Calculated properties

| Formula | Space group | System | Theory | Remark | H–host binding energy for a single guest atom [eV] | V(host + one H atom) − V(host) [Å³] |
|---|---|---|---|---|---|---|
| orthorhombic ScNiGa₂ | No. 63 | interstitial H atom | DFT-r2SCAN | in a cell of 16 atoms | -0.01 | 2.3 |